At the PBEsol level, a N(O) center in wurtzite BeO in P6₃mc, hexagonal (zero net charge, N↑ − N↓ = 1) shows an on-site spring constant k_min of nitrogen in the most compliant direction of 14.5 eV/Å², an intermediate principal value of the onsite force-constant tensor Φ_ii of the nitrogen atom of 20.8 eV/Å² and a N self-force constant along the stiffest principal axis of 20.8 eV/Å². According to r2SCAN, N on C's site in 3C-SiC in F-43m (charge +1) has a N self-force constant (same in all directions) of 18.5 eV/Å². According to PBEsol, interstitial N in zinc-blende GeSi in F-43m (ordered model, charge -1) (remark: from a small supercell, whose images affect the defect strongly) has an on-site spring constant k_min of nitrogen in the most compliant direction of 1.9 eV/Å², an intermediate principal value of the onsite force-constant tensor Φ_ii of the nitrogen atom of 11.4 eV/Å² and a N self-force constant along the stiffest principal axis of 37.4 eV/Å². According to HSE06, a N(P) center in zincblende InP (charge-neutral) has a N self-force constant (same in all directions) of 11.0 eV/Å². According to PBEsol, w-AlN has an on-site spring constant k_min of nitrogen in the most compliant direction of 19.9 eV/Å², an intermediate principal value of the onsite force-constant tensor Φ_ii of the nitrogen atom of 21.1 eV/Å² and a N self-force constant along the stiffest principal axis of 21.1 eV/Å². According to HSE06, a N(C) center in diamond (C) (net charge +1 e) has a N self-force constant (same in all directions) of 41.7 eV/Å². According to r2SCAN, a Nᵢ center in cubic BAs in F4̄3m, cubic (net charge +1 e) (remark: rough, as an atom is too loosely held to be harmonic) has an on-site spring constant k_min of nitrogen in the most compliant direction of 2.2 eV/Å², an intermediate principal value of the onsite force-constant tensor Φ_ii of the nitrogen atom of 24.4 eV/Å² and a N self-force constant along the stiffest principal axis of 48.2 eV/Å². According to r2SCAN, N on Sb's site in AlSb in F-43m (neutral) has a N self-force constant (same in all directions) of 9.6 eV/Å². According to r2SCAN, N on O's site in alpha-Al2O3 in R-3c (charge +5, N relaxed off the site, like an interstitial beside a vacancy) has an on-site spring constant k_min of nitrogen in the most compliant direction of 7.7 eV/Å², an intermediate principal value of the onsite force-constant tensor Φ_ii of the nitrogen atom of 51.4 eV/Å² and a N self-force constant along the stiffest principal axis of 53.1 eV/Å². According to r2SCAN, N on O's site in rutile GeO2 in P42/mnm (neutral, 1 unpaired electron) has an on-site spring constant k_min of nitrogen in the most compliant direction of 9.6 eV/Å², an intermediate principal value of the onsite force-constant tensor Φ_ii of the nitrogen atom of 22.8 eV/Å² and a N self-force constant along the stiffest principal axis of 33.6 eV/Å². According to PBEsol, N on O's site in wurtzite ZnO in P63mc (charge -1) has an on-site spring constant k_min of nitrogen in the most compliant direction of 17.3 eV/Å², an intermediate principal value of the onsite force-constant tensor Φ_ii of the nitrogen atom of 18.3 eV/Å² and a N self-force constant along the stiffest principal axis of 18.3 eV/Å².